crystal & space group & functional & wavenumber ν̃ of the most intense IR line [cm^-1] & intensity of the strongest IR band [km/mol] & sum of infrared (IR) band intensities [km/mol] & max. polar LO freq. [cm^-1] \\
\hline
cubic K₂Pb₂O₃ & I2₁3 & r2SCAN & 435 & 2866 & 5129 & 619 \\